According to DFT-PBE, the (100) surface of BAlN2 (Pmn21) (9.9 Å film) has a calculated band gap of 2.86 eV.